Relaxed structures from a DFT study of the aqueous equilibrium [Ce(C5H7O2)(H2O)6]³⁺ + H2O ⇌ [Ce(C5H7O2)(OH)(H2O)6]²⁺ + H⁺; ligand, in any protonation state: acetylacetonate

They can include metastable forms and fragments. Learned potentials proposed many of the starting structures.

A dissolved species (5 C, 1 Ce, 21 H and 9 O atoms, charge +3, singlet), relaxed in B3LYP-D4 in a continuum of water:
36
pbc="F F F"
Ce 0.826 -0.453 -0.374
C -1.645 3.441 -0.179
C -1.373 2.004 0.143
O -0.269 1.521 -0.294
C -2.29 1.241 0.888
C -2.07 -0.102 1.232
C -3.074 -0.874 2.03
O -1.008 -0.737 0.887
H -2.607 3.778 0.224
H -1.632 3.571 -1.274
H -0.83 4.06 0.231
H -3.209 1.718 1.223
H -2.588 -1.266 2.938
H -3.406 -1.744 1.439
H -3.941 -0.261 2.305
O 1.33 -2.05 1.533
O -1.084 -0.66 -2.003
O 0.489 -2.825 -1.132
O 3.195 -1.294 -0.341
O 1.694 0.668 1.679
O 2.357 1.446 -1.092
O 1.589 -0.653 -2.764
H 1.92 -2.8 1.355
H 0.522 -2.429 1.918
H -1.914 -0.225 -1.747
H -0.862 -0.315 -2.884
H 0.426 -3.502 -0.44
H -0.313 -2.92 -1.673
H 3.698 -1.088 0.465
H 3.744 -0.986 -1.081
H 1.274 1.516 1.898
H 1.599 0.107 2.467
H 1.999 2.311 -0.833
H 3.258 1.412 -0.729
H 2.332 -0.062 -2.968
H 1.861 -1.542 -3.047

A dissolved species (5 C, 1 Ce, 19 H and 8 O atoms, charge +3, singlet), relaxed in B3LYP-D4 in a continuum of water:
33
pbc="F F F"
Ce -0.707 -0.415 0.775
C 0.29 3.038 -2.07
C 0.564 1.723 -1.411
O -0.366 1.26 -0.654
C 1.771 1.036 -1.62
C 2.046 -0.218 -1.053
C 3.33 -0.934 -1.331
O 1.215 -0.818 -0.274
H 1.123 3.36 -2.706
H -0.63 2.952 -2.672
H 0.099 3.795 -1.292
H 2.517 1.484 -2.274
H 3.103 -1.921 -1.767
H 3.854 -1.113 -0.378
H 3.976 -0.366 -2.01
O 0.21 -1.727 2.653
O -0.85 -2.678 -0.213
O -2.031 1.3 1.96
O -2.576 -1.58 1.998
O -2.697 -0.318 -0.713
O 0.948 0.976 1.985
H 1.164 -1.615 2.808
H 0.05 -2.685 2.634
H -1.734 -3.054 -0.36
H -0.348 -2.832 -1.03
H -2.949 1.071 2.181
H -2.062 2.178 1.545
H -2.4 -2.486 2.303
H -3.427 -1.618 1.53
H -2.61 0.273 -1.479
H -3.025 -1.164 -1.062
H 1.579 1.45 1.417
H 0.571 1.644 2.582

A dissolved species (5 C, 1 Ce, 21 H and 9 O atoms, charge +3, singlet), relaxed in B3LYP-D4 in a continuum of water:
36
pbc="F F F"
Ce -0.522 0.741 -0.515
C -0.697 -3.242 1.833
C 0.009 -2.086 1.193
O -0.733 -1.186 0.666
C 1.415 -2.012 1.185
C 2.118 -0.943 0.612
C 3.613 -0.889 0.631
O 1.521 0.046 0.044
H -1.325 -3.741 1.077
H -1.374 -2.86 2.615
H 0.004 -3.963 2.269
H 1.981 -2.814 1.654
H 3.931 0.034 1.141
H 3.984 -0.831 -0.406
H 4.049 -1.761 1.134
O 0.984 2.733 -0.007
O -0.726 1.407 1.895
O -2.137 0.802 -2.458
O -1.706 2.962 -0.614
O 0.603 1.69 -2.548
O -0.01 -1.127 -2.117
O -2.918 0.351 0.164
H 0.062 1.837 2.264
H -1.937 3.349 0.246
H -0.791 -1.53 -2.531
H -2.84 0.132 -2.443
H -3.484 1.134 0.257
H 1.747 2.534 0.559
H 1.308 2.306 -2.286
H 0.589 3.547 0.343
H -1.745 0.764 -3.346
H -2.532 2.93 -1.124
H -3.022 -0.157 0.985
H -0.93 0.672 2.497
H 1.017 1.033 -3.131
H 0.496 -1.863 -1.736

A dissolved species (5 C, 1 Ce, 21 H and 9 O atoms, charge +3, singlet), relaxed in B3LYP-D4 in a continuum of water:
36
pbc="F F F"
Ce 0.125 -0.988 -0.281
C -2.648 2.355 1.342
C -1.351 1.812 0.826
O -1.312 0.556 0.586
C -0.241 2.658 0.626
C 1.002 2.187 0.186
C 2.17 3.106 0.006
O 1.212 0.944 -0.079
H -2.599 3.435 1.525
H -3.444 2.135 0.612
H -2.909 1.829 2.275
H -0.349 3.718 0.845
H 2.52 3.043 -1.037
H 2.998 2.763 0.648
H 1.916 4.145 0.252
O 1.788 -1.264 -2.159
O 0.08 -1.183 2.217
O -2.131 -1.979 0.21
O 0.5 -3.419 0.297
O -0.67 0.372 -2.213
O -0.722 -2.532 -2.115
O 2.465 -1.447 0.522
H 1.662 -0.646 -2.898
H 2.697 -1.128 -1.846
H -0.363 -0.45 2.675
H 0.942 -1.288 2.654
H -2.616 -1.496 0.899
H -2.164 -2.917 0.46
H 0.003 -4.011 -0.293
H 0.26 -3.679 1.201
H -0.883 1.304 -2.038
H -1.421 0.014 -2.715
H -0.324 -2.418 -2.993
H -1.683 -2.528 -2.253
H 2.608 -2.267 1.022
H 2.882 -0.736 1.036

A dissolved species (5 C, 1 Ce, 23 H and 10 O atoms, charge +3, singlet), relaxed in B3LYP-D4 in a continuum of water:
39
pbc="F F F"
Ce -0.686 -0.579 -0.071
C 0.828 3.779 0.181
C 1.028 2.294 0.166
O -0.037 1.578 0.149
C 2.312 1.73 0.179
C 2.524 0.34 0.206
C 3.907 -0.234 0.276
O 1.559 -0.501 0.184
H 1.781 4.321 0.216
H 0.265 4.072 -0.72
H 0.211 4.05 1.053
H 3.176 2.392 0.202
H 3.99 -0.859 1.18
H 4.676 0.548 0.293
H 4.064 -0.895 -0.592
O -2.665 -1.797 0.998
O 0.589 -1.932 -1.97
O -0.176 -3.044 0.38
O -2.083 -1.846 -1.761
O -1.84 0.793 1.942
O -0.337 0.557 -2.319
O -2.851 0.607 -0.7
O -0.039 -1.127 2.339
H -2.503 -2.067 1.917
H -3.481 -1.271 1.019
H 1.161 -2.591 -1.545
H 1.19 -1.349 -2.462
H -0.281 -3.236 1.327
H -0.773 -3.657 -0.08
H -2.698 -2.479 -1.357
H -1.452 -2.369 -2.285
H -2.806 0.74 2.016
H -1.638 1.732 1.799
H -0.824 0.148 -3.054
H -0.607 1.49 -2.314
H -2.828 1.559 -0.508
H -3.046 0.536 -1.649
H -0.515 -0.441 2.842
H 0.905 -0.991 2.518

A dissolved species (5 C, 1 Ce, 23 H and 10 O atoms, charge +3, singlet), relaxed in B3LYP-D4 in a continuum of water:
39
pbc="F F F"
Ce -0.686 -0.566 -0.064
C 1.018 3.704 -0.522
C 1.128 2.251 -0.177
O 0.061 1.552 -0.315
C 2.337 1.698 0.273
C 2.464 0.343 0.621
C 3.772 -0.224 1.081
O 1.479 -0.475 0.56
H 1.976 4.227 -0.41
H 0.655 3.803 -1.558
H 0.263 4.17 0.133
H 3.209 2.344 0.357
H 3.637 -0.685 2.073
H 4.557 0.54 1.128
H 4.075 -1.026 0.388
O -2.677 -1.723 1.047
O 0.806 -1.392 -1.962
O -0.095 -3.043 0.052
O -2.185 -1.867 -1.661
O -1.192 0.843 1.976
O -1.01 0.45 -2.512
O -2.92 0.704 -0.279
O -0.316 -1.659 2.35
H -2.363 -1.952 1.939
H -3.409 -1.096 1.166
H 1.758 -1.302 -1.796
H 0.594 -0.775 -2.686
H -0.796 -3.597 0.434
H 0.058 -3.393 -0.841
H -2.621 -2.595 -1.187
H -1.708 -2.282 -2.398
H -2.006 0.599 2.447
H -1.272 1.791 1.783
H -1.859 0.247 -2.937
H -0.968 1.417 -2.452
H -2.795 1.664 -0.208
H -3.35 0.564 -1.138
H -0.036 -0.966 2.97
H 0.417 -2.294 2.325

A dissolved species (5 C, 1 Ce, 23 H and 10 O atoms, charge +3, singlet), relaxed in B3LYP-D4 in a continuum of water:
39
pbc="F F F"
Ce -0.726 -0.565 -0.086
C 1.007 3.702 -0.267
C 1.126 2.224 -0.049
O 0.053 1.537 -0.214
C 2.344 1.635 0.317
C 2.477 0.251 0.536
C 3.798 -0.351 0.907
O 1.493 -0.558 0.426
H 1.967 4.214 -0.132
H 0.623 3.887 -1.283
H 0.267 4.109 0.441
H 3.22 2.27 0.434
H 3.69 -0.899 1.857
H 4.585 0.408 1.001
H 4.083 -1.087 0.137
O -2.655 -1.782 1.052
O 0.695 -1.346 -2.067
O -0.153 -3.05 0.066
O -2.17 -1.909 -1.705
O -1.416 0.881 1.934
O -1.062 0.575 -2.446
O -3.047 0.545 -0.333
O -0.226 -1.478 2.32
H -2.37 -2.086 1.929
H -3.397 -1.173 1.201
H 1.637 -1.435 -1.854
H 0.629 -0.633 -2.726
H -0.12 -3.457 -0.815
H 0.72 -3.221 0.457
H -2.679 -2.587 -1.231
H -1.662 -2.382 -2.384
H -2.311 0.705 2.267
H -1.39 1.83 1.735
H -1.855 0.288 -2.927
H -1.155 1.534 -2.334
H -2.994 1.51 -0.239
H -3.454 0.393 -1.201
H -0.261 -0.695 2.894
H 0.687 -1.801 2.384

A dissolved species (5 C, 1 Ce, 21 H and 9 O atoms, charge +3, singlet), relaxed in B3LYP-D4 in a continuum of water:
36
pbc="F F F"
Ce -0.206 -0.771 0.608
C 2.427 2.948 -0.178
C 1.32 1.994 -0.5
O 1.147 1.024 0.32
C 0.518 2.172 -1.642
C -0.541 1.313 -1.97
C -1.391 1.546 -3.18
O -0.839 0.287 -1.256
H 2.229 3.404 0.806
H 2.528 3.734 -0.936
H 3.372 2.387 -0.091
H 0.721 3.02 -2.294
H -1.341 0.657 -3.83
H -2.441 1.656 -2.863
H -1.077 2.435 -3.74
O -0.92 -1.273 2.996
O -2.685 -1.108 0.803
O 0.114 -3.187 1.257
O -0.858 -2.434 -1.184
O 1.723 -0.838 2.229
O -1.318 1.278 1.506
O 1.736 -1.529 -0.769
H -0.331 -0.874 3.657
H -1.819 -0.997 3.24
H -3.152 -0.841 -0.007
H -2.945 -2.032 0.957
H 0.833 -3.658 0.804
H 0.26 -3.32 2.208
H -1.46 -2.044 -1.838
H -1.288 -3.248 -0.875
H 2.056 -1.714 2.486
H 2.496 -0.331 1.932
H -1.898 1.166 2.277
H -0.731 2.023 1.717
H 2.321 -0.825 -1.093
H 1.441 -2.019 -1.555

A dissolved species (5 C, 1 Ce, 19 H and 8 O atoms, charge +3, singlet), relaxed in B3LYP-D4 in a continuum of water:
33
pbc="F F F"
Ce -0.597 -0.894 -0.081
C 3.666 0.773 -0.179
C 2.195 0.879 0.067
O 1.516 -0.21 -0.057
C 1.597 2.098 0.42
C 0.227 2.224 0.71
C -0.366 3.536 1.115
O -0.58 1.227 0.646
H 4.095 0.041 0.525
H 4.171 1.739 -0.062
H 3.833 0.382 -1.196
H 2.228 2.981 0.502
H -0.855 3.423 2.096
H 0.388 4.331 1.162
H -1.152 3.809 0.391
O -1.244 -0.908 2.288
O -0.292 0.389 -2.188
O -0.302 -2.399 -2.011
O 0.692 -2.749 0.913
O -2.868 -0.096 -0.626
O -2.195 -2.819 0.223
H -1.81 -0.182 2.6
H -1.617 -1.726 2.659
H 0.112 1.269 -2.096
H -1.104 0.523 -2.705
H -0.051 -3.318 -1.817
H 0.303 -2.092 -2.707
H 1.584 -2.906 0.561
H 0.253 -3.615 0.947
H -3.404 -0.649 -1.22
H -2.941 0.813 -0.962
H -3.025 -2.596 0.676
H -2.455 -3.279 -0.593

A dissolved species (5 C, 1 Ce, 17 H and 7 O atoms, charge +3, singlet), relaxed in B3LYP-D4 in a continuum of water:
30
pbc="F F F"
Ce 0.886 -0.445 0.459
C -2.248 2.879 0.686
C -1.632 1.663 0.074
O -0.574 1.205 0.652
C -2.177 1.057 -1.068
C -1.621 -0.085 -1.665
C -2.226 -0.706 -2.883
O -0.565 -0.655 -1.197
H -2.507 2.659 1.735
H -1.501 3.69 0.701
H -3.141 3.203 0.14
H -3.071 1.493 -1.511
H -3.12 -0.165 -3.216
H -2.482 -1.755 -2.66
H -1.473 -0.72 -3.688
O 2.91 -1.469 1.484
O 2.34 -0.721 -1.467
O 0.261 -2.8 0.672
O 2.339 1.483 0.723
O 0.262 -0.62 2.815
H 3.366 -2.152 0.963
H 3.6 -0.853 1.783
H 3.256 -1.014 -1.326
H 2.005 -1.21 -2.238
H 0.756 -3.348 1.304
H 0.182 -3.321 -0.145
H 3.282 1.358 0.922
H 2.032 2.225 1.271
H 0.882 -1.07 3.415
H -0.021 0.192 3.268

A dissolved species (5 C, 1 Ce, 21 H and 9 O atoms, charge +3, singlet), relaxed in B3LYP-D4 in a continuum of water:
36
pbc="F F F"
Ce 0.41 -0.017 0.886
C -3.577 -0.411 -1.362
C -2.1 -0.171 -1.297
O -1.565 -0.233 -0.129
C -1.353 0.105 -2.45
C 0.034 0.347 -2.424
C 0.786 0.657 -3.682
O 0.72 0.321 -1.343
H -3.96 -0.337 -2.386
H -3.795 -1.412 -0.954
H -4.089 0.321 -0.717
H -1.869 0.142 -3.407
H 0.135 0.649 -4.564
H 1.26 1.647 -3.578
H 1.596 -0.079 -3.807
O 1.751 -1.336 2.577
O -1.121 0.937 2.645
O -0.1 2.349 0.301
O 2.853 0.272 0.324
O 0.97 -2.182 -0.246
O -0.831 -1.953 1.904
O 1.611 1.447 2.572
H 2.193 -2.143 2.267
H 2.435 -0.807 3.02
H -1.061 0.49 3.506
H -2.055 0.872 2.386
H 0.118 3.025 0.964
H 0.245 2.678 -0.544
H 3.029 0.145 -0.622
H 3.489 -0.289 0.797
H 1.721 -2.146 -0.86
H 1.126 -2.95 0.327
H -1.798 -1.871 1.85
H -0.626 -2.114 2.84
H 1.051 2.115 3.001
H 2.368 1.932 2.204

A dissolved species with 12 outer waters (5 C, 1 Ce, 45 H and 21 O atoms, charge +3, singlet), relaxed in B3LYP-D4 in a continuum of water:
72
pbc="F F F"
Ce 1.044 -0.274 0.327
C 1.405 -4.601 1.978
C 1.951 -3.286 1.507
O 1.09 -2.389 1.212
C 3.34 -3.075 1.409
C 3.9 -1.86 0.997
C 5.385 -1.67 0.932
O 3.185 -0.844 0.657
H 0.75 -5.016 1.195
H 0.778 -4.431 2.868
H 2.2 -5.319 2.215
H 4.01 -3.889 1.682
H 5.669 -0.829 1.586
H 5.667 -1.39 -0.097
H 5.929 -2.573 1.232
O 2.103 1.787 1.23
O 0.597 -0.049 2.684
O -1.579 1.018 -2.669
O -0.548 1.448 -0.27
O 1.961 0.981 -1.547
O 1.021 -1.829 -1.539
O -1.344 -1.184 0.556
H 0.251 0.862 2.927
H -1.266 1.614 0.359
H 0.316 -2.511 -1.418
H -1.826 0.08 -2.85
H -2.103 -0.581 0.358
H 2.474 1.696 2.121
H 2.034 1.959 -1.372
H 1.503 2.571 1.257
H -0.803 1.197 -3.247
H -0.972 1.263 -1.16
H -1.487 -1.45 1.497
H -0.094 -0.672 3.013
H 1.555 0.941 -2.452
H 0.979 -1.604 -2.502
O -2.958 1.018 2.934
H -3.252 0.877 1.999
H -3.738 1.338 3.412
O -1.297 -3.215 -1.217
H -1.454 -2.607 -0.453
H -1.543 -4.106 -0.929
O 0.51 -1.528 -4.212
H -0.461 -1.658 -4.076
H 0.804 -2.217 -4.826
O -3.397 2.549 -1.376
H -2.809 2.103 -2.032
H -4.163 2.878 -1.871
O 2.036 3.673 -1.228
H 1.615 4.081 -2
H 1.448 3.89 -0.47
O -2.058 -1.636 -3.309
H -2.86 -1.9 -3.784
H -1.931 -2.296 -2.585
O -3.547 0.425 0.331
H -3.594 1.192 -0.294
H -4.37 -0.07 0.207
O -0.517 2.275 3.294
H -0.281 2.906 2.586
H -1.439 1.98 3.113
O 0.457 3.985 1.113
H 0.688 4.823 1.543
H -0.48 4.088 0.79
O -1.687 -1.395 3.246
H -2.024 -2.068 3.855
H -2.271 -0.602 3.327
O -2.12 4.288 0.364
H -2.556 3.676 -0.275
H -2.67 4.249 1.161
O 0.817 1.107 -4.001
H 0.798 0.17 -4.315
H 1.228 1.637 -4.701

A dissolved species with 12 outer waters (5 C, 1 Ce, 45 H and 21 O atoms, charge +3, singlet), relaxed in B3LYP-D4 in a continuum of water:
72
pbc="F F F"
Ce 0.635 -0.103 -0.174
C 0.754 -4.547 1.129
C 1.377 -3.221 0.806
O 0.568 -2.264 0.56
C 2.776 -3.069 0.781
C 3.41 -1.85 0.497
C 4.906 -1.743 0.488
O 2.765 -0.774 0.232
H 0.129 -4.863 0.278
H 0.085 -4.429 1.997
H 1.505 -5.318 1.342
H 3.395 -3.936 1.006
H 5.217 -0.959 1.197
H 5.234 -1.422 -0.514
H 5.39 -2.693 0.748
O 2.089 1.796 0.75
O 0.553 -0.084 2.246
O -0.97 0.109 -2.187
O -0.815 1.882 0.27
O 1.757 1.348 -1.857
O 1.292 -1.688 -2.023
O -1.746 -0.876 0.263
H 0.653 0.779 2.728
H -0.342 2.749 0.359
H 1.511 -1.216 -2.859
H -1.24 -0.824 -2.37
H -2.416 -0.271 -0.089
H 2.581 1.564 1.552
H 2.58 1.694 -1.475
H 1.661 2.667 0.92
H -0.672 0.481 -3.052
H -1.569 2.02 -0.362
H -1.927 -0.932 1.238
H -0.296 -0.464 2.59
H 1.984 0.901 -2.717
H 0.474 -2.205 -2.206
O -1.123 4.82 2.804
H -1.612 3.97 2.841
H -1.779 5.48 2.534
O -1.959 -0.716 2.933
H -2.321 -1.265 3.672
H -2.199 0.219 3.1
O -1.32 -2.58 -2.148
H -1.908 -3.227 -2.607
H -1.628 -2.517 -1.227
O -2.88 1.932 -1.444
H -2.983 2.662 -2.073
H -2.36 1.244 -1.919
O 1.939 -0.035 -4.127
H 2.667 -0.03 -4.766
H 1.176 0.433 -4.543
O 0.067 3.416 -2.758
H -0.73 3.416 -2.205
H 0.667 2.776 -2.318
O 0.563 2.152 3.75
H 0.923 2.936 3.306
H -0.403 2.27 3.699
O -2.161 2.13 2.728
H -1.777 1.986 1.832
H -3.105 2.301 2.584
O -0.32 1.375 -4.548
H -0.259 2.244 -4.08
H -1.011 1.466 -5.222
O 0.613 4.081 0.859
H 0.763 4.783 0.209
H 0.029 4.463 1.567
O -2.869 -4.366 -3.527
H -3.777 -4.067 -3.695
H -2.974 -5.224 -3.085
O -2.877 -2.334 4.929
H -3.84 -2.329 5.051
H -2.521 -2.103 5.802

A dissolved species with 12 outer waters (5 C, 1 Ce, 43 H and 20 O atoms, charge +3, singlet), relaxed in B3LYP-D4 in a continuum of water:
69
pbc="F F F"
Ce 0.661 -0.071 -0.797
C 1.436 4.026 -2.783
C 1.699 2.566 -2.57
O 1.044 2.002 -1.624
C 2.622 1.872 -3.37
C 2.92 0.513 -3.185
C 3.952 -0.173 -4.028
O 2.345 -0.21 -2.293
H 2.057 4.446 -3.584
H 0.371 4.163 -3.031
H 1.623 4.568 -1.842
H 3.151 2.42 -4.148
H 3.487 -1.035 -4.535
H 4.744 -0.571 -3.373
H 4.392 0.503 -4.772
O 2.173 -1.603 0.347
O 0.211 -2.201 -2.022
O -1.064 1.349 0.319
O -0.887 -1.409 0.594
O -1.007 0.342 -2.54
O 1.866 1.088 0.922
H 2.164 -1.499 1.329
H 2.01 -2.556 0.135
H -0.755 -2.357 -2.043
H 0.609 -2.976 -1.551
H -1.177 1.156 1.28
H -0.978 2.318 0.197
H -0.716 -2.344 0.881
H -1.213 -0.919 1.4
H -1.46 1.232 -2.505
H -1.724 -0.321 -2.456
H 1.952 0.593 1.775
H 1.64 2.04 1.124
O -3.713 0.711 -0.425
H -2.795 0.958 -0.178
H -3.587 -0.115 -0.931
O -2.619 -1.751 -1.562
H -2.198 -1.748 -0.674
H -3.235 -2.499 -1.58
O -0.097 -1.158 4.467
H -0.04 -0.914 5.404
H -0.199 -2.14 4.448
O 1.314 3.66 1.364
H 1.17 3.886 2.296
H 0.472 3.878 0.912
O 2.101 -0.71 2.918
H 2.896 -0.735 3.47
H 1.334 -0.857 3.528
O -1.652 0.131 2.628
H -1.227 -0.285 3.412
H -2.633 0.032 2.687
O 1.372 -4.052 -0.414
H 0.7 -4.239 0.287
H 1.862 -4.871 -0.578
O -4.357 0.029 2.203
H -4.23 0.223 1.242
H -4.765 -0.849 2.233
O -2.403 2.633 -2.364
H -1.984 3.175 -1.666
H -3.154 2.208 -1.91
O -0.263 -3.888 4.155
H -0.992 -4.326 4.625
H 0.54 -4.333 4.473
O -1.037 4.095 -0.211
H -1.692 4.65 0.243
H -0.583 4.689 -0.831
O -0.593 -3.967 1.423
H -0.46 -3.996 2.403
H -1.399 -4.478 1.253

A dissolved species with 12 outer waters (5 C, 1 Ce, 43 H and 20 O atoms, charge +3, singlet), relaxed in B3LYP-D4 in a continuum of water:
69
pbc="F F F"
Ce 0.234 0.942 0.256
C 1.617 3.829 -3.038
C 1.818 2.657 -2.126
O 0.902 2.46 -1.249
C 2.95 1.837 -2.223
C 3.202 0.773 -1.34
C 4.467 -0.023 -1.45
O 2.392 0.439 -0.4
H 2.431 3.93 -3.766
H 0.656 3.711 -3.565
H 1.544 4.746 -2.431
H 3.691 2.061 -2.989
H 4.215 -1.092 -1.53
H 5.053 0.105 -0.525
H 5.072 0.285 -2.311
O 0.881 -0.148 2.377
O 0.242 -1.3 -0.634
O -1.201 2.877 0.673
O -1.769 -0.057 1.393
O -1.454 0.904 -1.563
O 1.537 2.513 1.64
H 1.81 -0.5 2.302
H 0.312 -0.929 2.618
H -0.649 -1.672 -0.905
H 0.806 -1.377 -1.457
H -1.79 2.789 1.46
H -1.722 3.199 -0.098
H -1.577 -0.915 1.853
H -2.543 -0.213 0.792
H -1.714 1.814 -1.846
H -1.287 0.362 -2.378
H 1.556 3.415 1.284
H 1.113 2.563 2.543
O -2.217 3.498 -1.804
H -3.132 3.727 -2.032
H -1.661 4.135 -2.282
O -1.559 -3.344 5.069
H -2.519 -3.435 5.174
H -1.274 -2.848 5.853
O -2.015 -2.416 -1.514
H -2.784 -1.962 -1.115
H -1.984 -3.339 -1.158
O -3.642 -0.403 -0.501
H -3.077 0.197 -1.038
H -4.534 -0.025 -0.5
O -1.53 -4.89 -0.484
H -2.16 -5.24 0.163
H -0.759 -4.58 0.047
O 0.56 -3.656 0.85
H 1.455 -3.994 1.007
H 0.665 -2.833 0.322
O -1.136 -0.867 -3.59
H -1.66 -0.801 -4.402
H -1.553 -1.574 -3.043
O 3.336 -1.039 1.803
H 3.329 -1.999 1.668
H 3.16 -0.655 0.918
O -0.82 -2.183 2.705
H -0.367 -2.871 2.166
H -1.094 -2.595 3.56
O 0.309 2.117 3.984
H -0.648 2.209 3.78
H 0.507 1.194 3.726
O -2.327 2.11 3.006
H -2.303 1.216 2.595
H -3.2 2.207 3.414
O 1.48 -1.439 -2.997
H 0.619 -1.274 -3.445
H 1.741 -2.333 -3.266

A dissolved species (5 C, 1 Ce, 20 H and 9 O atoms, charge +2, singlet), relaxed in B3LYP-D4 in a continuum of water:
35
pbc="F F F"
Ce 0.504 0.969 -0.38
C -0.826 -0.949 3.621
C -0.559 -0.987 2.145
O -0.13 0.105 1.62
C -0.77 -2.158 1.407
C -0.54 -2.257 0.019
C -0.758 -3.565 -0.689
O -0.143 -1.282 -0.702
H -1.573 -0.166 3.831
H -1.185 -1.912 4.003
H 0.1 -0.663 4.148
H -1.124 -3.042 1.934
H -1.129 -4.347 -0.016
H 0.196 -3.889 -1.137
H -1.47 -3.416 -1.517
O 2.407 1.683 -1.988
O 2.421 -0.661 -0.034
O 0.195 0.288 -2.871
O -0.999 2.676 0.923
O -0.081 3.084 -1.697
O 1.899 2.111 0.717
O -2.039 0.862 -0.856
H 2.51 1.061 -2.726
H 3.281 1.75 -1.573
H 2.346 -1.477 -0.553
H 3.308 -0.312 -0.214
H -0.333 -0.527 -2.873
H -0.291 0.921 -3.424
H -0.738 3.599 0.773
H -0.923 2.537 1.881
H 0.524 3.201 -2.448
H -0.974 3.087 -2.077
H 1.762 2.278 1.664
H -2.416 -0.024 -0.737
H -2.451 1.419 -0.174

A dissolved species (5 C, 1 Ce, 16 H and 7 O atoms, charge +2, singlet), relaxed in B3LYP-D4 in a continuum of water:
29
pbc="F F F"
Ce -0.248 0.73 1.243
C 2.298 -2.501 -0.837
C 1.069 -1.662 -0.657
O 1.014 -0.96 0.419
C 0.045 -1.67 -1.618
C -1.167 -0.975 -1.463
C -2.25 -1.08 -2.495
O -1.42 -0.236 -0.444
H 2.393 -3.188 0.021
H 2.273 -3.077 -1.77
H 3.185 -1.847 -0.827
H 0.174 -2.291 -2.502
H -2.479 -0.071 -2.877
H -3.167 -1.46 -2.017
H -1.967 -1.735 -3.327
O 0.743 2.924 1.981
O -1.636 -0.09 2.551
O 1.246 0.348 3.212
O 0.711 1.809 -0.825
O -2.005 2.515 0.925
H 2.199 0.468 3.061
H -2.156 -0.888 2.355
H 0.561 3.694 1.417
H -2.886 2.169 0.708
H 0.882 1.202 -1.565
H -1.808 3.173 0.238
H 1.543 2.29 -0.68
H 1.699 2.939 2.149
H 1.155 -0.528 3.623

A dissolved species (5 C, 1 Ce, 14 H and 6 O atoms, charge +2, singlet), relaxed in B3LYP-D4 in a continuum of water:
26
pbc="F F F"
Ce -0.114 0.057 -1.719
C 2.061 -0.556 2.301
C 0.859 -0.322 1.436
O 1.063 -0.374 0.165
C -0.4 -0.076 2.003
C -1.577 0.099 1.257
C -2.896 0.298 1.936
O -1.595 0.089 -0.031
H 1.819 -0.497 3.369
H 2.834 0.189 2.051
H 2.481 -1.548 2.068
H -0.476 -0.056 3.089
H -3.591 -0.494 1.61
H -3.326 1.259 1.609
H -2.805 0.284 3.029
O -1.226 0.177 -3.462
O 2.09 0.551 -2.682
O 0.096 -2.378 -1.954
O 0.047 2.435 -1.051
H -2.191 0.312 -3.456
H 2.892 0.289 -2.199
H 2.258 0.356 -3.619
H 0.1 -2.781 -2.838
H 0.765 -2.851 -1.431
H 0.019 2.605 -0.094
H 0.813 2.931 -1.387

A dissolved species (5 C, 1 Ce, 20 H and 9 O atoms, charge +2, singlet), relaxed in B3LYP-D4 in a continuum of water:
35
pbc="F F F"
Ce 0.496 0.97 -0.384
C -0.817 -0.941 3.628
C -0.544 -0.983 2.153
O -0.119 0.109 1.626
C -0.743 -2.16 1.42
C -0.487 -2.269 0.038
C -0.699 -3.579 -0.667
O -0.069 -1.301 -0.681
H -1.56 -0.152 3.835
H -1.183 -1.902 4.011
H 0.108 -0.66 4.158
H -1.102 -3.041 1.948
H 0.251 -3.898 -1.126
H -1.422 -3.434 -1.487
H -1.061 -4.363 0.009
O 2.381 1.727 -1.994
O 2.467 -0.576 -0.018
O 0.212 0.258 -2.87
O -1.079 2.642 0.903
O -0.146 3.059 -1.724
O 1.832 2.182 0.71
O -2.034 0.789 -0.873
H 3.257 1.802 -1.583
H 2.488 1.107 -2.733
H 2.409 -1.412 -0.508
H 3.343 -0.209 -0.222
H -0.28 0.878 -3.432
H -0.299 -0.567 -2.874
H -0.844 3.571 0.75
H -0.998 2.509 1.861
H 0.457 3.187 -2.475
H -1.038 3.036 -2.105
H 1.678 2.367 1.651
H -2.398 -0.1 -0.737
H -2.459 1.355 -0.206

A dissolved species (5 C, 1 Ce, 18 H and 8 O atoms, charge +2, singlet), relaxed in B3LYP-D4 in a continuum of water:
32
pbc="F F F"
Ce -0.977 0.595 -0.225
C 1.358 -1.911 2.921
C 1.004 -1.482 1.527
O 0.037 -0.65 1.416
C 1.709 -1.992 0.421
C 1.403 -1.662 -0.906
C 2.159 -2.275 -2.048
O 0.47 -0.836 -1.224
H 2.193 -2.622 2.937
H 1.618 -1.02 3.516
H 0.473 -2.368 3.393
H 2.514 -2.702 0.604
H 2.618 -1.472 -2.648
H 2.935 -2.97 -1.704
H 1.451 -2.806 -2.705
O 0.796 2.014 0.927
O -2.064 0.372 -2.52
O -2.544 -0.75 0.082
O 0.347 1.952 -1.968
O -2.069 1.562 1.881
O -2.155 2.814 -0.661
H 0.751 2.97 0.762
H 0.842 1.915 1.892
H -3.033 0.314 -2.518
H -1.843 1.084 -3.143
H -2.504 -1.547 0.636
H 0.465 2.89 -1.747
H 1.242 1.605 -2.113
H -2.311 0.877 2.525
H -1.499 2.181 2.366
H -2.452 2.958 -1.574
H -2.935 2.962 -0.102

A dissolved species (5 C, 1 Ce, 20 H and 9 O atoms, charge +2, singlet), relaxed in B3LYP-D4 in a continuum of water:
35
pbc="F F F"
Ce 1.057 0.366 -0.304
C -3.344 1.323 -1.371
C -2.278 0.501 -0.708
O -1.072 0.921 -0.847
C -2.607 -0.653 0.015
C -1.654 -1.468 0.659
C -2.094 -2.694 1.408
O -0.4 -1.23 0.65
H -3.134 1.382 -2.452
H -3.303 2.352 -0.977
H -4.347 0.908 -1.213
H -3.656 -0.936 0.083
H -1.602 -3.578 0.969
H -3.182 -2.83 1.384
H -1.752 -2.62 2.453
O 2.142 -1.163 1.562
O 0.9 2.954 -0.063
O 0.433 -1.471 -1.954
O 3.228 -0.884 -0.934
O 3.085 1.474 0.822
O 1.682 1.156 -2.155
O 0.207 1.205 1.986
H 0.184 3.235 0.529
H 3.33 -1.653 -0.349
H 1.132 1.784 -2.652
H 1.085 -1.652 -2.65
H -0.147 0.473 2.517
H 2.618 -0.67 2.249
H 3.93 1.167 0.454
H 1.383 -1.573 2.008
H 0.245 -2.328 -1.539
H 3.272 -1.23 -1.84
H 0.895 1.612 2.537
H 0.722 3.395 -0.909
H 3.042 2.425 0.632
